compound & space group & system & theory & remark & result \\
\hline
B4 ZnO & - & complex of a Cu-for-Zn substitution and a Si-for-Zn substitution, charge +1, C1 symmetry, local vibrational mode: the highest of 6, mainly a stretch of O-Si & r²SCAN & - & mode kinetic energy fraction on O at 1.63 Å from the defect's Si 0.55; mode kinetic energy fraction on the defect Si 0.42; tilt of the defect Si atom's oscillation direction away from the c-axis 69 degrees \\
InAlP2 & P-4m2 & Cu on Al's site & r2SCAN with HSE06 band edges & this method missed its lab check on levels & ZPL energy for hole capture by the -2 charge state 1.14 eV; relaxation energy E_rel (hole capture, initial charge -2) 0.14 eV; avg. phonon energy (h⁺ capture at q = -2) 28 meV; lower limit of the Huang-Rhys parameter for hole capture at q = -2 5.1; classical energy barrier for hole capture by multiphonon emission at charge -2 1.75 eV; luminescence band width at 300 K for capture of a hole by the defect with charge -2 0.21 eV \\
C & Fd-3m & Bi migration by the vacancy mechanism, path: the lowest for long-range travel, on C's site, paired with a vacancy of C, charge -1 & r²SCAN & depends on the cell's size; a rival form or path lies close; this method missed its lab check & migration energy Em at ΔV/V0 = -1.5% (hydrostatic) 10.722 eV; migration energy Em at ΔV/V0 = +1.5% (hydrostatic) 10.204 eV; activation energy for migration in the most favorable orientation, (001) biaxial strain of -2% 10.19 eV; activation energy for migration in the most favorable orientation, (001) biaxial strain of +2% 9.430 eV; migration energy at -1% strain under uniaxial stress along [110], most favorable orientation 10.251 eV; migration energy at +1% strain under uniaxial stress along [110], most favorable orientation 10.369 eV \\
reaction Cu(hfac)(cod)(g) + 1/2 [AlI3]2(g) + 10 H2(g) → CuAl(s) + cod(g) + CH3CCH(g) + C2H4(g) + 2 H2O(g) + 6 HF(g) + 3 HI(g) & - & cod: 1,5-cyclooctadiene, hfac: hexafluoroacetylacetonate & ωB97M-V with measured sublimation enthalpies and rev-vdW-DF2's formation energy of the solid & this method missed its lab check & heat of reaction at 298 K (ΔH) 0.35 eV \\